## Ni2 Se1 Te1 Y7 (Imm2, no. 44), under uniaxial strain of +1% in the [001] direction
LDA results
theoretical bandgap: 0.0 eV